Computed values

Crystal	Symmetry	Case	Method	Remark	Result
beta-zirconium oxide phosphate	-	temp. 300 K	r²SCAN	-	frequency at which the normalised accumulated lattice thermal conductivity reaches 50% 75 1/cm; frequency at which the normalised accumulated lattice thermal conductivity reaches 90% 217 1/cm
CdSrB2O5	C2/c	-	r²SCAN	-	electronic contribution to the dielectric constant 3.10; ionic contribution to the dielectric constant 5.79; refractive index 1.76; optical birefringence 0.039; sub-gap reflectivity R 0.076; electronic polarisability 10.5 Å³ per formula unit
ordered Mg0.5Hg0.5Se	Cm	-	r²SCAN+rVV10	without LO-TO splitting	top zone-centre optical mode 258 1/cm
SnTaNbO6 (tin tantalum niobium oxide)	Cm	-	r²SCAN	-	powder d_eff 3.17 pm/V; largest second-harmonic generation d coefficient for all-parallel polarisations 5.34 pm/V; Miller's delta 0.058 pm/V